DFT results

a shorted capacitor of wurtzite Al0.67Sc0.33N (0001) on Pt(111) and under W-ended WN(0001), 8 cation planes thick, ordered alloy with zigzag chains of the rarer cation, fcc Pt and NiAs-type WN strained to fit the film, abrupt single-domain model, polarized away from the top interface, planes counted from the interface that the polarization points away from | r2SCAN+rVV10 (remark: not checked against measurements) | Fermi-level density of states of cation layer 1 0.046 per eV per cation | Fermi-level density of states of cation layer 2 0.0048 per eV per cation | Fermi-level density of states of cation layer 3 0.00056 per eV per cation | Fermi-level density of states of cation layer 4 6.4e-05 per eV per cation | Fermi-level density of states of cation layer 5 0.00026 per eV per cation | Fermi-level density of states of cation layer 6 0.00055 per eV per cation
Si-terminated (021) surface of C49-TiSi2 containing one Rh-on-Ti point defect at a depth of 4.5 Å, lattice parameters a < c < b | BEEF-vdW on rescaled rev-vdW-DF2 geometries (remark: the same calculation in rev-vdW-DF2 missed its lab check on pure metals; the real surface would probably be partly covered by its own adatoms) | substitution energy of Rh for Ti relative to bulk Rh and bulk Ti 1.68 eV
gas-phase ion-pair formation e⁻ + MoCl(NCMe)2 → Mo(NCMe)2⁺ (rearranged) + Cl⁻ + e⁻, NCMe: acetonitrile | PBE0-D3(BJ)//ωB97X-D3(BJ) (remark: not checked against measurements) | 0 K thermochemical threshold energy 6.43 eV
ordered Hf0.5Zr0.5O2 (Pc), pair made of an Al-on-Hf substitution and a N-on-O substitution (Al(Hf)–N(O)), polar orthorhombic phase, Hf and Zr in alternate (001) planes, charge +1, spin 1/2, on the O site with 2 Hf and 1 Zr at a mean 2.11 Å, about C1 symmetry, nucleus: Zr with 6 O at 2.03 to 2.22 Å and 1 N at 2.36 Å, 2.36 Å from the atom with the most spin | DD-PBE0 on HSE06 geometries (remark: the isotropic part lacks core polarization) | ⁹¹Zr dipolar hyperfine term T (A∥ = a_iso + 2T) 0.45 MHz
beta-Si3N4, pair made of a P-on-Si substitution and a P-on-Si substitution (P(Si)–P(Si)), M_tot = 1 μ_B at q = -1, M_tot = 0 μ_B at q = -2 | DD-r2SCAN (remark: it has rearranged away from the named sites; one charge is never the lowest (negative U); such values missed their lab check) | reorganisation energy λ for q = -1, starting at the q = -2 equilibrium geometry 1.38 eV | dimensionless Huang–Rhys coupling constant S for the defect relaxing in charge state -1 from its charge -2 geometry 27 | effective phonon frequency ħΩ for charge state -1 in the -1/-2 configuration coordinate diagram 46 meV | reorganisation energy λ for q = -2, starting at the q = -1 equilibrium geometry 1.33 eV | dimensionless Huang–Rhys coupling constant S for the defect relaxing in charge state -2 from its charge -1 geometry 22 | effective phonon frequency ħΩ for charge state -2 in the -1/-2 configuration coordinate diagram 54 meV
bare amorphous Al2O3, etch step *AlF2 + HF(g) → *AlF2-F + H (on 1 O), where F is shared with Al (HF splitting its H-F bond; once the site has reacted with 2 HF), at a site with one Al that starts bonded to F at 1.67, F at 1.75, O at 1.87, O at 1.89 and O at 1.94 Å, 1.11 nm² cell | rev-vdW-DF2//r2SCAN+rVV10 (remark: not checked against measurements; one patch of a glass that a learned potential made; other bonds change too) | reaction energy of the same dissociation, from separated reactants to the lowest product found (bonding may differ from the equation) -1.71 eV
CuAu-I ordered In0.5Ga0.5As, Si-on-In substitution (Si(In)), In/Ga alternating (001) planes as a model of a mostly random alloy, q = +1, D2d site symmetry | PBEsol at r2SCAN's lattice | average Si–As bond length (4 bonds of the defect Si, 64-site supercell, single k-point) 2.427 Å
polar orthorhombic HfO2 (Pca21), pair made of an Al-on-Hf substitution and a Sc-on-Hf substitution (Al(Hf)–Sc(Hf)), charge -1, spin 1/2, about C1 symmetry, nucleus: Hf with 7 O at 2.06 to 2.33 Å, 3.61 Å from the atom with the most spin | HSE (remark: this charge is never the stable one; the electron may be partly the host's own) | spin-up minus spin-down electron count in the atom's Voronoi cell -0.001 electrons | d-projected spin magnetization within the atom's PAW sphere -0.001 electrons
intact Si-N bond near the interface of nitrided SiO2 on Si(110), 0.2 Å into the amorphous SiO2 from interface 1, total charge 0, reaction: Si-N + H2 → Si-H + H-N | HISS + transition-state theory with a kT/h prefactor (remark: one path at one site in one model; may include a change elsewhere in the stack; not checked against measurements) | log10 of the forward rate constant (s⁻¹) from the ZPE-corrected barrier at 125 °C -2.0 | log10 of the forward rate constant (s⁻¹) from the ZPE-corrected barrier at 400 °C 4.3 | log10 of the backward rate constant in s⁻¹, including ZPE correction, at 125 °C -11.9 | log10 of the backward rate constant in s⁻¹, including ZPE correction, at 400 °C -1.5
near-interface Ga dangling bond with three As back-bonds at Al2O3/In0.5Ga0.5As(110), 1.2 Å into the In0.5Ga0.5As from interface 1, the upper (110) face of In0.5Ga0.5As against Al2O3, total charge 0, reaction: Ga-H + H2O → Ga-OH + H2 | HSE (remark: one path at one site in one model; not checked against measurements) | energy of the reaction's starting structure, taking the isolated uncharged passivated site plus H2O in vacuum as zero -0.32 eV | TS energy vs. isolated neutral passivated site + H2O(g) 0.56 eV
(Al,W)-codoped HfO2 in the non-polar Pbcn phase, with Al on 6.25% and W on 3.12% of cation sites, cell and ions relaxed to zero stress, single Hf29Al2WO64 SQS cell | r²SCAN (remark: not checked against measurements) | relative energy (polar Pca2_1 phase = 0) -13.6 meV per formula unit
rock salt ZnO with Li on 16.7% of the cation sites and Sc on 16.7% of the cation sites, stress-free, one quasi-random Zn32Li8Sc8O48 cell | GGA-PBEsol (remark: the same calculation in r2SCAN+rVV10 missed its lab check) | ΔE relative to wurtzite 3.8 meV per formula unit